DFT results

r2SCAN gives an O atom (bonded to 2 In, 1 Ga and 1 Zn at 1.85 to 2.47 Å) in low-density a-InGaZnO₄ (ρ = 5.53 g/cm³) (defect-free, quenched sample 3) (remark: such values missed their lab check; a learned potential made the glass) an electric quadrupole coupling constant C_Q of the O-17 nucleus of 5.05 MHz and an EFG tensor asymmetry of 0.41.